Calculated properties

| compound | space group | case | functional | result |
|---|---|---|---|---|
| CdSn3O4 | Amm2 | -1% biaxial strain in the (001) plane | r2SCAN+D3(BJ) | volume 16.6 Å^3/atom |
| Be3ZnSeTe3 | Pm, no. 6 | +2% biaxial strain parallel to (100) | HISS+SOC | calculated minimum direct energy gap 2.321 eV; E(ε) − E(0) 7.808 meV atom⁻¹; average in-plane stress (tensile positive) 2.696 GPa |
| Li3InMn4Sn4 | I4mm | - | GGA-PBEsol | volume 18.2 Å^3/atom |
| WNi2Au | P4/mmm, no. 123 | - | MACE-MPA-0 (machine-learned potential) | VRH shear modulus G 65.58 GPa; modulus of elasticity (Hill average) 177.2 GPa; C11 320.2 GPa; C12 139.4 GPa; C13 156.0 GPa; C33 248.2 GPa |